Computed values

formula; system; method; remark; result
pristine monoclinic HfO2(-111); "C atom (in C4H10N; bonded to 2 H, N and C; one of 2 alike) of the adsorbed product of the step SiH2(NEt2)2 → SiH2(NEt2)* + NEt2*, coverage 0.76 per nm²"; HSE06 ΔSCF on r2SCAN+rVV10 geometries; "not checked against measurements; the product may have lower forms"; C 1s BE shift vs. the C bonded to C, N and 2 H in bis(diethylamino)silane vapour -1.35 eV
hydroxylated α-cristobalite SiO2(101) (single silanols, 4.9 OH/nm²); "C atom (in C3H11HfO3Si; bonded to 3 H and Si; one of 3 alike) of the adsorbed product of the step Hf-O-H* + SiMe3(NMe2) → Hf-O-SiMe3* + HNMe2 (earlier: HfCl4 binds at O-H and loses Cl as HCl, then H2O replaces the grafted group's Cl with OH, releasing HCl (three times)), coverage 0.61 per nm²"; HSE06 ΔSCF on r2SCAN+rVV10 geometries; "not checked against measurements; the product may have lower forms"; C 1s binding energy shift vs. C bound to 3 H and Si in gas-phase DMATMS 0.00 eV
Mo(110)-(2×1)-O (θ = 1/2, 3-fold hollow sites); "C atom (in C4H10O3P; bonded to 3 H and C) of reacted BuPO3H2 (split into C4H10O3P (on Mo) and H (on O)), coverage 0.55 per nm²"; r2SCAN ΔSCF on r2SCAN+rVV10 geometries; "not checked against measurements; other products may be lower; the hole is probably overscreened in this small cell"; "core-level C 1s binding-energy shift (relative to C bonded to 3 H and C in gaseous BuPO3H2, after adding the adsorbate-free surface's work function) -0.54 eV; final-state (screening) part of the C 1s shift (relative to C bonded to 3 H and C in gaseous BuPO3H2, after adding the adsorbate-free surface's work function) -1.03 eV"
bare β-Si3N4(0001); C atom (bonded to 3 H and Al, and to Si of the surface) of intact adsorbed AlMe2(OiPr), coverage 0.67 per nm²; HSE06 ΔSCF on r2SCAN+rVV10 geometries; "not checked against measurements; the surface is metastable, as it has a lower form; at best metastable, as a reacted form is lower"; C 1s binding energy shift relative to C bonded to 3 H and Al in gas-phase AlMe2(OiPr) 1.61 eV